Calculated properties

Q: What does r2SCAN with independent particles and HSE06's gap, at 589 nm give for NaAg(NO$_{2}$)$_{2}$ (sodium silver nitrite) [Cm] (gap: HSE06, wavelength: 589, thickness: 500)?
A: The refractive index at 589 nm (for photon energies below the direct gap) is 1.79 and the optical birefringence at λ = 589 nm (provided ħω is below the direct bandgap) is 0.510.